DFT results

harmonic transition-state theory on r2SCAN+rVV10//rev-vdW-DF2 gives the Ru(0001) surface reaction Ru(acac)3* + O* → Ru(CH3C(O)CHC(CH2)O)(acac)2* + OH* (acac: acetylacetonate) (remark: the same calculation in rev-vdW-DF2 missed its lab check on barriers; close to its periodic image, so may depend on the cell's size; the barrier may be too low, as DFT didn't follow the whole path) a log10 of the backward rate constant in site⁻¹ s⁻¹ at 300 °C and unit coverages of -10.4.
DFT (r2SCAN) gives an O atom (neighbours Zn at 2.01 Å (which has 4 O), In at 2.09 Å (3 O), In at 2.19 Å (5 O), In at 2.40 Å (6 O); 4.26 Å from the defect) at an O vacancy (charge +1; the missing O was bonded to 1 In and 3 Zn; nearest metals Zn at 1.9 Å, Zn at 2.4 Å, In at 2.4 Å, Zn at 2.5 Å and In at 3.3 Å) in amorphous indium-zinc oxide (2:1 In:Zn) (remark: not checked against measurements; a learned potential made the glass; this form is never the stable one in HSE06) a ¹⁷O isotropic hfcc of -34.8 MHz, an oxygen-17 principal hyperfine parameter A of smallest magnitude of -23.2 MHz, an intermediate-magnitude principal value of the ¹⁷O hyperfine tensor of -23.5 MHz and a largest-magnitude principal value of the ¹⁷O hyperfine tensor of -57.6 MHz.
PBEsol on r2SCAN geometries predicts that an extra Mg atom in amorphous Zr2Al2O7 (Fermi level at mid-gap) (remark: not checked against measurements; a learned potential made the glass) has a lowest-energy charge state of 2 e.
RPBE//r2SCAN+rVV10 gives the etch reaction HfO2(s) + 4 CH3OH(g) → Hf(OCH3)4(g) + 2 H2O(g) of bulk HfO2 (P21/c) (remark: only r2SCAN+rVV10 has a lab check's verdict) an overall reaction energy per atom removed of 0.69 eV.